First-principles data

According to the study of a defect in HSE06 (with r2SCAN+rVV10's lattice and size correction), a H interstitial in rhombohedral In4CdSb4Se (R3m) has a formation energy of interstitial H⁺ at the valence band maximum (HSE06, relative to H2 gas) of 1.25 eV.
At the the study of a defect in HSE06 (in r2SCAN+rVV10's lattice) level, a H interstitial in orthorhombic ScTeBr (Pmmn) shows a formation energy of interstitial H⁺ at the valence band maximum (HSE06, relative to H2 gas) of 1.24 eV.
According to the study of a defect in HSE06 (with r2SCAN+rVV10's lattice and size correction), a H interstitial in orthorhombic BiNa2Rb (Pmmn) has a formation energy of interstitial H⁺ at the valence band maximum (HSE06, relative to H2 gas) of 0.76 eV.